Calculated properties

[r²SCAN-D4//ωB97X-D3(BJ)] reaction BF(NH3)(g) → BF(g) + NH3(g) (remark: not checked against measurements): D_0 = 0.08 eV
[r²SCAN-D4//ωB97X-D3(BJ)] the gas-phase dissociation H3PO3 → HOPHO2 + H, parent molecule: phosphonic acid (remark: not checked against measurements): D_0 = 4.47 eV
[ωB97M-V//ωB97X-D3(BJ)] dissociation of FeH2 into FeH and H in the gas phase (remark: not checked against measurements): D_0 = 2.73 eV
[CCSD(T)//ωB97X-D3(BJ)] gas-phase atomization of CdS to Cd + S (remark: not checked against measurements): D_0 = 0.99 eV